Hf₂PdSb₃ (001) surface (space group P-4m2) by DFT (PBEsol) → E_surf 0.88 J/m^2
AlFe₄Zr (100) surface (space group F-43m) by r2SCAN meta-GGA → E_surf 2.24 J/m^2